gas-phase reaction SeH(NH2) → SeH + NH2 by PBE0-D3(BJ) => Se-N bond distance to the departing ligand in the reactant complex 1.843 Å, total Wiberg-Mayer bond order to the leaving ligand 1.00, reciprocal of the compliance constant of the bond that breaks 282 N/m, Q$_{Bader}$(L), L = leaving ligand, reactant geometry -0.32 e, D$_e$ (frozen fragment geometries) 264 kJ/mol